compound & case & method & remark & Fermi contact term for ¹¹⁵In [MHz] & ¹¹⁵In hyperfine interaction along the principal axis of weakest coupling [MHz] & principal hyperfine parameter A_ii of ¹¹⁵In (second largest in magnitude) [MHz] & principal ¹¹⁵In hyperfine coupling constant of greatest magnitude [MHz] \\
\hline
amorphous InGaZnO4 of low density (5.53 g/cm³) & In atom (neighbours O at 2.09, 2.10, 2.17, 2.21, 2.32 and 2.40 Å; nearest metal Zn at 3.06 Å; 7.09 Å from the defect) at an O vacancy holding one H (charge 0; as H on metal; the missing O was bonded to 1 In, 2 Ga and 1 Zn; nearest metals Ga at 1.8 Å, In at 2.5 Å, Ga at 2.6 Å, Zn at 2.6 Å and Zn at 3.3 Å) & HSE06 on r2SCAN geometries & not checked against measurements; a learned potential made the glass; it may ionize in a larger cell; this method's Ga and In couplings were 30 to 70% too small in two measured radicals; the isotropic part lacks core polarization; this form is never the stable one in HSE06 & 43.5 & 43.0 & 43.2 & 44.3 \\
non-crystalline In-Zn oxide of metal composition In:Zn = 1:2 & In atom (neighbours O at 2.09, 2.09, 2.10, 2.15 and 2.33 Å; nearest metal Zn at 3.11 Å; 4.37 Å from the defect) at an O vacancy (charge +1; the missing O was bonded to 4 In; nearest metals In at 1.9 Å, In at 2.0 Å, In at 2.5 Å, Zn at 2.9 Å and In at 3.0 Å) & DFT (r2SCAN) & not checked against measurements; a learned potential made the glass; it may ionize in a larger cell; this method's Ga and In couplings were 30 to 70% too small in two measured radicals; the isotropic part lacks core polarization; this form is never the stable one in HSE06 & 38.8 & 38.1 & 38.3 & 39.8 \\
amorphous In-Ga-Zn oxide (In:Ga:Zn = 4:1:1) & In atom (neighbours O at 2.11, 2.13, 2.15, 2.18 and 2.19 Å; nearest metal In at 3.01 Å; 2.7 Å from the defect) at an O vacancy (charge +1; the missing O was bonded to 3 In; nearest metals In at 1.8 Å, In at 2.3 Å, In at 2.7 Å, In at 3.8 Å and In at 3.9 Å) & DFT (r2SCAN) & not checked against measurements; a learned potential made the glass; it may ionize in a larger cell; this method's Ga and In couplings were 30 to 70% too small in two measured radicals; the isotropic part lacks core polarization; this form is never the stable one in HSE06 & 203 & 196 & 196 & 216 \\
amorphous mixed oxide of indium, gallium and zinc in the atomic proportions 2:1:1 & In atom (neighbours O at 2.05, 2.06, 2.07, 2.12 and 2.48 Å; nearest metal Ga at 3.09 Å; 2.77 Å from the defect) at interstitial H (charge 0; as H on metal; nearest metals Zn at 1.7 Å, In at 2.1 Å, Zn at 2.6 Å, In at 2.8 Å and In at 3.0 Å) & HSE06 on r2SCAN geometries & a learned potential made the glass; the structure isn't a minimum in HSE06; this method's Ga and In couplings were 30 to 70% too small in two measured radicals; the isotropic part lacks core polarization; this form is never the stable one in HSE06 & -42.6 & -41.9 & -42.3 & -43.7 \\